First-principles data

W<sub>2</sub>NbTa (space group P4/mmm) was studied in DFT (r2SCAN), where its density of states within about 0.4 eV of the Fermi level equals 0.742 states/eV per atom.
IrNbTa<sub>2</sub> (space group P4<sub>2</sub>/mmc) was studied in OFR2, where its density of states within about 0.4 eV of the Fermi level equals 0.622 states/eV per atom.
CoCaAsO<sub>4</sub>F (space group C2/c) was studied in DFT (r2SCAN), where its lattice constant a equals 6.713 Å, its lattice constant b equals 9.031 Å and its lattice constant c equals 7.141 Å.
Within DFT (PBEsol), Ti3SiO (space group Cmcm) is found to have a bulk modulus of 186 GPa.
Within r2SCAN+SOC, a neutral vacant Nb site (site 2 of 2) in Nb<sub>6</sub>O (space group C2/m) (periodic cell with 28 atoms) is found to have a density of states within about 0.4 eV of the Fermi level of 0.721 states/eV per atom.
P at the N position (next to 4 In, 1 Sc and 1 Y) in In<sub>2</sub>ScYN<sub>4</sub> (space group Cmmm) (on 1 of 16 sublattice sites) was studied in DFT (PBEsol), where its density of states within about 0.4 eV of the Fermi level equals 0.097 states/eV per atom.
Within r2SCAN+SOC, Ga<sub>4</sub>BP<sub>5</sub> (space group R3m) is found to have a calculated band gap of 0.86 eV.
A neutral native Sr interstitial in BiLuSr<sub>2</sub>O<sub>6</sub> (space group C2/m) (30-atom supercell, elemental reference states) was studied in SOGGA (remark: doubtful: it includes the strain energy of another functional's geometry), where its defect formation energy equals 0.91 eV.